Computed values

formula & space group & case & theory & median mean free path of heat-carrying phonons [nm] & median phonon group velocity (heat-carrying modes) [km/s] & median heat-carrier lifetime [ps] \\
\hline
LaBiO4 & P21/c & at 300 K & DFT (r2SCAN) & 36 & 2.4 & 13 \\
rhombohedral Sc₂VMoO₆ & R3, No. 146 & at 600 K & r²SCAN+U & 24 & 3.8 & 5.1 \\
CsMn(CN)3 & Fm-3m & at 300 K & DFT (r2SCAN) & 8.3 & 4.3 & 2.0 \\
half-Heusler ZrPdPb & F-43m, No. 216 & at 300 K & DFT (r2SCAN) & 100 & 2.1 & 34 \\
tetragonal Mg₃₀CdZnO₃₂ & P4/mmm, No. 123 & at 300 K & DFT (r2SCAN) & 270 & 5.8 & 51 \\
RbLuBeF6 & P21/m & at 600 K & DFT (r2SCAN) & 9.9 & 2.3 & 3.7 \\
InP3O9 & Cc & at 600 K & DFT (r2SCAN) & 4.5 & 2.5 & 2.0 \\
PdPt4S8 & R-3m & at 600 K & DFT (r2SCAN) & 5.0 & 2.5 & 2.1 \\